| Formula | Space group | Method | Calculated min. direct gap [eV] | Calculated SOC-corrected band gap [eV] |
|---|---|---|---|---|
| SrLaAlS4 | P21/m | HSE06 hybrid DFT | 2.92 | 2.63 |